Computed values

compound  space group  method  result
ordered CdSe₀.₇₅S₀.₂₅  Pmn2₁  r²SCAN+rVV10  B_0 56 GPa
cubic ZrOS  -  HSE06  computed E_g 3.54 eV
(001)-oriented BiO₂ surface  C2/c  r²SCAN+rVV10  γ_surf 1.01 J/m^2
ordered Mg₀.₂Zn₀.₈Te  I4̄m2  r²SCAN+rVV10  atomic volume 29.1 Å^3/atom